Calculated properties

Cu2HgSiSe2Te2 [Fmm2], (110) surface, 14.8 Å film by DFT-PBEsol → work function 5.0 eV
Ag1 Ga2 Pt3(110) surface [#123], 6.1 Å thick by DFT (r2SCAN) → work function 4.8 eV
Ta2Si [Pnma], (100) surface, 16.8 Å film by HSE12s → work function 3.7 eV
Hf2 Mg1 Pt4 Zn1(10-10) surface [#166], 5.2 Å thick by hybrid DFT (HSE06) → work function 4.1 eV